Computed values

Q: What does HSE06 give for a neutral vacancy on the Ru sublattice in RhRuBaP2 [I-4m2] (25-atom cell, from the pure elements) (remark: doubtful: it includes the strain energy of another functional's geometry)?
A: The E_f is 2.5 eV.

Q: What does r²SCAN+SOC give for the (100) surface of Hf3In4 [P4/mbm] (15.2 Å film)?
A: The workfunction is 3.8 eV.

Q: What does HSE06 give for a neutral vacancy on the La sublattice (next to 2 Au and 5 Pt) in AuPt3La4 [Pmm2] (32-atom cell)?
A: The near-Fermi-level density of states (DOS, window half-width ≈ 0.4 eV) is 0.633 states/eV per atom.

Task: estimate the HSE06 result for Ni3In2Bi [P-6m2].
Answer: near-Fermi-level density of states (DOS, window half-width ≈ 0.4 eV) 0.323 states/eV per atom

Task: estimate the r²SCAN result for substitutional Si on the As site (site 2 of 6) in GaIn6PAs6 [Cm] (1 in 18).
Answer: unit-cell edge length a 7.365 angstrom, unit cell dimension b 4.254 angstrom, c-axis length 24.46 angstrom, average nearest-neighbor distance at the 4-coordinate dopant site 2.560 angstrom and ΔV_atom/V_atom -0.188 %

Task: estimate the HISS result for the CrCuBaAs2 (100) surface [I-4m2] (4.1 Å film) (remark: doubtful).
Answer: theoretical energy gap 0.6 eV

Task: estimate the sX-LDA result for the AuBa2O2I (11-20) surface [R-3m] (4.3 Å film) (remark: doubtful: it includes the strain energy of another functional's geometry).
Answer: γ_surf 0.4 J/m^2

Task: estimate the r²SCAN+SOC result for the (110) surface of MoRh [P4/mmm] (9.6 Å film).
Answer: near-Fermi-level density of states (DOS, window half-width ≈ 0.2 eV) 0.929 states/eV per atom

Task: estimate the PBEsol result for the (001) surface of Ca4PdIn [C2/c] (8.4 Å film).
Answer: workfunction 2.9 eV

Task: estimate the r²SCAN+D4 result for the Bi2Hg (0001) surface [P-3m1] (10.7 Å film).
Answer: γ_surf 0.9 J/m^2

Task: estimate the HSE06 result for Cr3Mn5W4Ge2Si2 [Fmm2] (remark: doubtful: it includes the strain energy of another functional's geometry).
Answer: formation enthalpy 0.7 eV per atom

Q: What does sX-LDA give for the AlGaBAs3 (010) surface [Cm] (5.6 Å film)?
A: The theoretical smallest direct gap is 0.896 eV.